compound  space group  theory  absorption cross section per particle volume (C$_{abs}$/V) for a small sphere immersed in water, 400 to 700 nm [μm²/μm³]  absorption cross section per particle volume (C$_{abs}$/V) for a small sphere immersed in water, 700 to 1350 nm [μm²/μm³]
ScCu  Cmcm  r²SCAN  25  5.4
Ni$_{2}$InGa  P4/mmm, tetragonal  r²SCAN  19  9.4